m-phase ZrO2(010) film between TiN(001) contacts with 5.5 added oxygen atoms per square nanometer, Al on Ti's site (1.0 Å outside the electrode's outer plane; nearest its centre are Al at 0.0 Å, O at 1.7 Å and O at 1.8 Å) in a stack / PBEsol on r2SCAN geometries (remark: atoms' shifts narrowly missed their lab check; one small model of the interface; atoms move off their sites) / initial-state Ti 2p binding-energy shift caused by the defect (one atom 3.2 Å from the defect's centre) 0.13 eV / initial-state Ti 2p binding-energy shift caused by the defect (one atom 3.3 Å from the defect's centre) -0.11 eV / initial-state O 1s binding-energy shift caused by the defect (one atom 3.4 Å from the defect's centre, the lower in value of 2 sorts there) 0.00 eV / initial-state O 1s binding-energy shift caused by the defect (one atom 3.4 Å from the defect's centre, the higher in value of 2 sorts there) 0.07 eV / initial-state Zr 3d binding-energy shift caused by the defect (one atom 3.4 Å from the defect's centre) -0.08 eV / initial-state Ti 2p binding-energy shift caused by the defect (one atom 3.4 Å from the defect's centre) -0.14 eV